Simulation summary

Q: What does WC give for a platinum-on-aluminum substitution in purple plague (Al$_2$Au) (site fraction 1/16)?
A: The density of states within about 0.4 eV of the Fermi level is 0.342 states/eV per atom.

Task: estimate the r2SCAN meta-GGA result for CuSbSe [Pmn2$_1$, no. 31].
Answer: lattice constant a 3.843 Å, lattice constant b 5.267 Å, lattice constant c 6.338 Å, density 6.841 g/cm³, mean distance to the nearest neighbour 2.569 Å and shortest distance between two atoms 2.535 Å